DFT results

We ran DFT-r2SCAN on interstitial O near the orthorhombic Hf₀.₅Zr₀.₅O₂(100)/amorphous Al₂O₃ interface (z = 4.1 Å into a-Al₂O₃ (z = 0 at interface 1), nearest bonded atoms 3 Al at q = 0 and 3 Al at q = -2) (remark: one site in one model; shallow levels aren't counted; the defect moves or rebonds away from this site) and found that its stable charge with the Fermi level at the VBM of orthorhombic Hf0.5Zr0.5O2 is 0.00 e and its stable charge with the Fermi level at the CBM of orthorhombic Hf0.5Zr0.5O2 is -2 e.